Simulation summary

We ran rev-vdW-DF2 on CHNH_ads → HCN_ads + H_ads on aluminum-terminated Al₃Ta(110) and found that its r(N···H) of the scissile bond in the transition structure is 1.62 Å, its magnitude of the imaginary frequency at the transition state in the rigid-slab approximation is 704 1/cm and its ZPVE correction to the forward barrier height is -0.21 eV.

We ran HSE06 on r2SCAN geometries on an In atom (bonded to 5 O; 3.87 Å from the defect) at an O vacancy holding one H (charge +1; as H on metal; the missing O was bonded to 1 In, 2 Ga and 1 Zn; nearest metals Ga at 1.8 Å, Zn at 2.1 Å, In at 2.3 Å, Ga at 2.3 Å and Ga at 3.4 Å) in amorphous InGaZnO4 (remark: such values missed their lab check, which had only other elements; a learned potential made the glass) and found that its ¹¹⁵In nuclear quadrupole coupling constant (C_Q) is -284 MHz.